Calculated properties

Formula, Space group, Theory, Average volume per atom [A^3/atom]
MgCd3Se4, "R3m, rhombohedral", HSE, 28.3